Task: estimate the r2SCAN+rVV10 result for HfTiN2Br2 in Pmm2.
Answer: effective mass of electrons 0.54 m_e

Task: estimate the r²SCAN result for F₆Fr₂KLa in Fm3̄m, cubic.
Answer: effective mass of electrons 0.44 m_e

Q: What does r²SCAN give for Ge₂HgO₈Ra₃ in P3̄m1, trigonal?
A: The effective mass of electrons is 0.37 m_e.

Q: What does r²SCAN give for AsI₂NZn₄ in I4̄, tetragonal?
A: The effective mass of electrons is 0.17 m_e.

Task: estimate the r²SCAN result for AlFO₃Te in P2₁/c, monoclinic.
Answer: effective mass of electrons 2.00 m_e

Q: What does r2SCAN+rVV10 give for C₂₂H₂₈I₄N₄O₂PtS₂ in P1̄, triclinic?
A: The effective mass of electrons is 1.00 m_e.

Task: estimate the r2SCAN+U result for O₃TiV in R3c, rhombohedral.
Answer: effective mass of electrons 4.30 m_e

Q: What does r²SCAN give for Si in Pbam, orthorhombic?
A: The effective mass of electrons is 0.35 m_e.
Experimentally, Si (phase not stated) has an electron mass of 0.19 m_e (light electrons (smaller of two masses)).

Task: estimate the r2SCAN+U result for MnO₄Rh₂ in Fd3̄m, cubic.
Answer: effective mass of electrons 0.68 m_e

Q: What does r2SCAN+rVV10 give for C₁₅H₁₇NO in P2₁, monoclinic?
A: The effective mass of electrons is 4.30 m_e.

Task: estimate the r2SCAN+rVV10 result for C₂₈H₁₈N₄O₄S₄ in P1̄, triclinic.
Answer: effective mass of electrons 3.10 m_e

Q: What does r²SCAN give for Ag₂F₆Si in C2/m, monoclinic?
A: The effective mass of electrons is 0.56 m_e.